* SnTi2TaS8 in #10: r2SCAN+D3(BJ) enthalpy of formation -1.2 eV per atom
* AlY3La4O12 in #2: r2SCAN ΔE_mix vs. Pnma LaYO3 and Pnma LaAlO3 65.26 meV atom⁻¹
* TaZr2HfSe8 in #12, Cl(Se) center (site 4 of 4), substituted fraction x = 1/16: LDA (remark: doubtful: it includes the strain energy of another functional's geometry) substitution energy -1.0 eV
* BiNi2SbO8 in #44: PBEsol net magnetization 0.1 Bohr magnetons per atom
* Ti3Zr3Ge2Si (10-10) surface in #189, 12.1-Å-thick slab: r2SCAN density of states N(E) averaged over approximately E_F ± 0.2 eV 0.828 states/eV per atom
* strontium oxide (10-11) surface in #194, 14.9-Å-thick slab: r2SCAN surface energy γ 1.1 J/m^2
* Pt5S2Se6Te2 in #8: OFR2 density of states N(E) averaged over approximately E_F ± 0.4 eV 0.259 states/eV per atom
* Zn3Rh4Mg in #166: r2SCAN+rVV10 mean atomic volume 13 Å³/atom
* Rb4CsI5 in #166, Sr(Rb) center (site 2 of 2), substituted fraction x = 1/12: LDA (remark: doubtful: it includes the strain energy of another functional's geometry) substitution energy 1.1 eV
* Co7Nb3Ti3 in #160, neutral V(Co) center (site 3 of 3), 52 atoms/cell: r2SCAN+rVV10 (remark: doubtful) density of states N(E) averaged over approximately E_F ± 0.4 eV 1.039 states/eV per atom, spin polarisation near the Fermi level -18.14 %, net spin magnetic moment per cell 27.28 μB, maximum local spin moment 1.792 μB
* Mo4S2SeTe5 in #156, neutral V(Mo) center (site 2 of 4), 36-atom simulation cell, with respect to the elemental phases: LDA (remark: doubtful: it includes the strain energy of another functional's geometry) formation energy 3.5 eV
* CdMg2CaTe4 in #139: HSE06 mean atomic volume 28 Å³/atom
* InMgSr3 (010) surface in #63, 11.0-Å-thick slab: optPBE-vdW (remark: doubtful: it includes the strain energy of another functional's geometry) surface energy γ 0.4 J/m^2
* Y4CNS2 in #10: r2SCAN density of states N(E) averaged over approximately E_F ± 0.4 eV 0.227 states/eV per atom
* AuAg6Zn2 in C2/m, (110) surface, 11.4 Å film: LDA E_vac − E_F 4.4 eV
* Ni3CoVSi7 in #38, As(Si) center (site 3 of 5), substituted fraction x = 1/14: PBEsol density of states N(E) averaged over approximately E_F ± 0.4 eV 0.460 states/eV per atom
* Sn4Rh (001) surface in #142, 5.8-Å-thick slab: PBEsol surface energy γ 0.6 J/m^2
* In3Ga2Sn2 in C2/m, (110) surface, 9.1 Å film: vdW-DF-C09 density of states N(E) averaged over approximately E_F ± 0.2 eV 0.403 states/eV per atom
* Hg2MgTe3 (010) surface in #44, 6.9-Å-thick slab: r2SCAN E_vac − E_VBM 5.6 eV
* AlPtWNb5 in #25: r2SCAN+rVV10 density of states N(E) averaged over approximately E_F ± 0.4 eV 1.095 states/eV per atom
* InK4Br5 (001) surface in #87, 9.8-Å-thick slab: HISS conduction band minimum below the vacuum level 1.6 eV
* wurtz-stannite SnCdAg2S4: evGW@r2SCAN theoretical band gap 1.3 eV
* Cu2C2N2SeS in #6: GW (G0W0@PBEsol) theoretical band gap 2.9 eV
* manganese carbonate (010) surface in #13, 14.3-Å-thick slab: PBEsol (remark: not the ground state) conduction band minimum below the vacuum level 3.8 eV
* Sc3NO3 in P21/m, H substituting for O (site 3 of 3), 1 in 12: r2SCAN substitution energy 5.7 eV
* Cu2SrAsSb (100) surface in #129, 6.6-Å-thick slab: r2SCAN density of states N(E) averaged over approximately E_F ± 0.2 eV 0.447 states/eV per atom
* Al8Cr4Lu in #139: PBEsol cell parameter a 8.778 angstrom, length of lattice vector c 5.006 angstrom
* MgK2GeS4 in #5: r2SCAN+D3(BJ) m_e* 1.28 m_e
* ReWSSe3 in #31: rVV10 mean atomic volume 20 Å³/atom
* Pt2PdNi6 in P42/mnm: PBEsol+SOC density of states N(E) averaged over approximately E_F ± 0.4 eV 1.494 states/eV per atom, maximum local spin moment 0.692 μB, magnitude of the largest atomic orbital magnetic moment 0.118 μB
* Ga2Se5 in #87, Si(Ga) center, substituted fraction x = 1/8: MACE-MPA-0 (machine-learned potential) substitution energy 0.2 eV
* SnCuPd4 (010) surface in #12, 8.6-Å-thick slab: r2SCAN E_vac − E_F 4.4 eV